DFT results

According to LAK on r2SCAN geometries, SiC (polytype 3C, space group F-43m, dopant In, C-site dopant occupancy 3.12%, concentration 1.5×10²¹ cm⁻³) (periodically repeated neutral dopants, lattice constants fixed at the undoped r2SCAN values, no SOC) (remark: not checked against measurements) has a calculated mean energy of the minority-spin In p level in the gap (above the valence band edge) of 1.94 eV, a calculated bottom of the minority-spin In p level in the gap (above the valence band edge) of 1.59 eV, a calculated top of the minority-spin In p level in the gap (above the valence band edge) of 2.23 eV, a filling of the minority-spin In p level in the gap of 66 % and a share on In of the minority-spin In p level in the gap of 31 %.